Calculated properties

With DFT-HSE06, we obtain for chlorine replacing nitrogen in B1 InN (1/16 substitution) a calculated largest E_g near the Fermi energy of 0.238 eV and a calculated gap between the highest occupied and lowest unoccupied levels of 0.000 eV. Experimentally, InN (phase not stated) has a band gap of 0.7 eV (298 K, low doping, approximate).
Calculations on the (100) face of Co3Pt4Ni (space group I4/mmm, #139) (5.7-Å-thick slab) with DFT-PBEsol yield a calculated energy gap of 0.00 eV.
Calculations on arsenic replacing sulfur in a sheet of MnS2 (1/24 substitution) with TM yield a work function φ of 5.77 eV.
Calculations on ordered HfTaTe0.5Se0.5 (space group Imma, #74) with r2SCAN+SOC (remark: doubtful: it includes the strain energy of another functional's geometry) yield an excess enthalpy over a mechanical mixture of P4/nmm HfTaSe and P4/nmm HfTaTe of -3.201 meV/atom.
With DFT-PBEsol, we obtain for Fe6SiSn2 (space group P-62m, #189) a mean atomic volume of 13.4 Å³ per atom.
Calculations on a sheet of Au2BrI (space group P42cm) (4 layers) with PET-OMat-S+D3(BJ) (machine-learned potential) yield a cleavage energy E_cl of 0.34 J/m².
With DFT-HSE06, we obtain for a neutral scandium-on-platinum antisite defect in ScHfPt (space group Pnma, #62) (24-atom supercell) a density of electronic states g(E) within roughly 0.4 eV on either side of the Fermi level of 0.563 states/eV per atom.
Calculations on the (101) face of scheelite-type LuVO4 (13.5-Å-thick slab) with DFT-PBEsol yield a γ_surf of 1.03 J/m².
With OFR2, we obtain for the (100) face of CdSn2Te3 (space group I4/mmm, #139) (8.8-Å-thick slab) (remark: doubtful: it includes the strain energy of another functional's geometry) a γ_surf of 0.25 J/m².
With SCAN+rVV10, we obtain for YRh4Ga6 (space group P-6m2, #187) a density of electronic states g(E) within roughly 0.4 eV on either side of the Fermi level of 0.376 states/eV per atom.
Calculations on Mg4TiPt5 (space group P4/mmm, #123) with PET-OMAD-S (machine-learned potential) yield a Voigt–Reuss–Hill shear modulus of 57.92 GPa, an isotropic Young's modulus in the Voigt–Reuss–Hill (VRH) scheme of 151.5 GPa, an elastic tensor component C11 of 194.6 GPa, an elastic tensor component C12 of 86.51 GPa, an elastic tensor component C13 of 111.8 GPa and an elastic tensor component C33 of 174.6 GPa.
Calculations on a neutral Au vacancy in RbAu3Si (space group R3) (35-atom cell, from the pure elements) with mBEEF (remark: doubtful: it includes the strain energy of another functional's geometry) yield a defect formation enthalpy ΔH_f of 0.14 eV.